| Compound | Space group | Theory | Result |
|---|---|---|---|
| delafossite silver aluminium oxide | R-3m, No. 166 | HSE | HSE06 Fermi surface complexity factor for electrons 1.3; HSE06 conduction-band effective mass in the light-mass direction 0.27 m_e; effective mass m* of electrons along the axis of largest mass from the HSE06 hybrid functional 1.05 m_e; assured HSE06 conduction-band complexity factor 1.3; assured electron DOS mass mde calculated with the HSE06 hybrid functional 0.65 m_e; minimum vertical separation between the two lowest conduction bands near the CBM (HSE06, up to 5 eV) 4.74 eV |
| Ba2Sc2O5 | Pbam, No. 55 | HSE | HSE06 Fermi surface complexity factor for electrons 1; HSE06 conduction-band effective mass in the light-mass direction 0.71 m_e; effective mass m* of electrons along the axis of largest mass from the HSE06 hybrid functional 1.98 m_e; smallest HSE06 direct gap between the first and second conduction bands near the band edge 0.06 eV; assured HSE06 conduction-band complexity factor 1; assured electron DOS mass mde calculated with the HSE06 hybrid functional 1.11 m_e |